Computed values

Compound	Functional	Remark	Formation energy when neutral (from bcc Mo) [eV]	Formation energy when neutral (Mo-rich) [eV]	Formation energy when neutral (S-rich) [eV]
substrate-free 1L 2H-MoS2 with one Mo adatom	rev-vdW-DF2	the same atoms are lower as another defect; not checked against measurements	5.03	5.03	7.70